- (0001) AlSSi surface (R-3m, no. 166): r²SCAN+rVV10 valence band maximum below the vacuum level 4.8 eV
- AgAlSnS4 (P4322), (110) surface: r2SCAN valence band maximum below the vacuum level 5.8 eV
- (100) As2CaP surface (P-1, no. 2): r2SCAN valence band maximum below the vacuum level 3.6 eV
- magnesium mercury zinc selenide (Mg2HgZnSe4) (I-42m, no. 121), (102) slab: r²SCAN+rVV10 valence band maximum below the vacuum level 6.1 eV
- (01-12) B2CaO6Ti surface (R-3, no. 148): r2SCAN valence band maximum below the vacuum level 7.7 eV
- (010) Cd3O2S surface (Cc, no. 9): r2SCAN valence band maximum below the vacuum level 6.2 eV
- cadmium zinc sulfide (CdZn4S5) (P6_3mc, no. 186), (11-20) slab: r2SCAN valence band maximum below the vacuum level 6.3 eV
- (100) Cu2GeS2Se surface (Cmc2_1, no. 36): r2SCAN valence band maximum below the vacuum level 5.0 eV
- Ba2In2O5 (P21/c), (100) surface: r2SCAN valence band maximum below the vacuum level 5.8 eV
- (20-1) O7P2V surface (C2/c, no. 15): r²SCAN+U valence band maximum below the vacuum level 8.0 eV
- zirconium tin fluoride (ZrSnF6) (P2/c, no. 13), (010) slab: r²SCAN+rVV10 valence band maximum below the vacuum level 6.5 eV
- Sm3InS6 (Cmc21), (110) surface: r2SCAN (remark: 4f levels left out) valence band maximum below the vacuum level 5.9 eV
- Mg3CdSe4 (Pmn21), (010) surface: r2SCAN valence band maximum below the vacuum level 6.4 eV
- lithium zinc chloride (LiZnCl3) (Cmc2_1, no. 36), (010) slab: r²SCAN+rVV10 valence band maximum below the vacuum level 8.1 eV
- (001) BiC2KO6 surface (C2/c, no. 15): r2SCAN valence band maximum below the vacuum level 6.8 eV
- MnSnI4 (C2/m), (100) surface: r²SCAN+rVV10 valence band maximum below the vacuum level 5.6 eV
- strontium germanate (SrGeO3) (P-1, no. 2), (010) slab: r2SCAN valence band maximum below the vacuum level 6.0 eV
- Ca2(CN2)F2 (P-3m1), (0001) surface: r2SCAN valence band maximum below the vacuum level 5.7 eV
- P2-NaCoO2 (P63/mmc), (10-10) surface, no spin: r2SCAN valence band maximum below the vacuum level 3.1 eV
- cesium iodide (CsI7) (Cmcm, no. 63), (131) slab: r²SCAN+rVV10 valence band maximum below the vacuum level 6.0 eV
- Tl2Zn3F8 (C2/m), (100) surface: r²SCAN+rVV10 valence band maximum below the vacuum level 6.2 eV
- Ba2TiS4 (Pnma), (001) surface: r²SCAN+rVV10 valence band maximum below the vacuum level 4.8 eV
- barium molybdenum oxide (Ba3Mo2O8) (C2/c, no. 15), (20-1) slab: r2SCAN valence band maximum below the vacuum level 2.9 eV
- (11-1) GaGeO3 surface (C2/c, no. 15): r2SCAN valence band maximum below the vacuum level 5.7 eV